First-principles data

low-density a-InGaZnO₄ (ρ = 5.53 g/cm³), O atom (bonded to 1 In, 1 Ga and 2 Zn; 2.71 Å from the defect) at an O vacancy (charge 0; the missing O was bonded to 1 In, 1 Ga and 1 Zn; nearest metals Zn at 1.4 Å, Ga at 1.7 Å, In at 1.9 Å, Zn at 2.8 Å and Zn at 3.4 Å) by LAK on r²SCAN geometries (remark: such values missed their lab check; a learned potential made the glass) -> ¹⁷O quadrupole coupling constant (C_Q) -2.79 MHz